First-principles data

O$_{10}$U$_2$Y$_3$ (space group C2/m) by r2SCAN+U (remark: the magnetic order is undecided) -> net magnetic moment 0.07 μB/atom